Simulation summary

formula, space group, functional, E_form [eV/atom]
CsI6ScTl2, R3, r2SCAN+rVV10, -1.17
Na3Np2S6Zr, C2/m, r²SCAN, -1.84